First-principles data

We ran WC on the point defect Zn_Cu in Cu2O (No. 224) (1 in every 16 substituted) and found that its theoretical widest gap in the density of states around EF is 0.318 eV and its theoretical highest occupied to lowest unoccupied eigenvalue gap is 0.000 eV. Measurements on undoped Cu2O (cuprite, Pn-3m) find a band gap of 2.1 eV.